r2SCAN with HSE06 band edges gives an oxygen self-interstitial in α-trilithium borate (in the growth that favours it most) (remark: further charges may be stable) a formation energy with Fermi level at valence band top (charge +1) of 1.98 eV, a formation energy with Fermi level at valence band top (charge 0) of 2.64 eV, a formation energy with Fermi level at valence band top (charge -1) of 5.89 eV and a formation energy with Fermi level at valence band top (charge -2) of 8.98 eV.